Calculated properties

rev-vdW-DF2 gives the reaction Ir(C2H4)(Cp)* → Ir(Cp)* + C2H4* on Ir(211) (remark: this method puts whole depositions too far uphill) a reaction energy (each species adsorbed separately) of -0.91 eV.
RPBE//rev-vdW-DF2 gives SiCl3N(CH3)2* ⟶ SiCl2N(CH3)2* + Cl* at the Si-terminated (011) facet of IrSi (lattice constants b < a < c) (remark: the reactant is unbound in this method, so this means little) an activation barrier from the adsorbed reactant of 0.51 eV.